Calculated properties

With HSE06, we obtain for tetragonal (P42/nmc) HfO2 with N on 9.38% of the anion sites and compensating vacancies on 4.69% of the O sites (stress-free, Hf32O55N6 cell) (remark: not checked against measurements; the tetragonal cell is distorted, and is tetragonal only on average) a short lattice constant of the pseudocubic cell of 5.073 angstrom, an intermediate pseudocubic lattice parameter of 5.076 angstrom and a longest pseudocubic axis of 5.136 angstrom.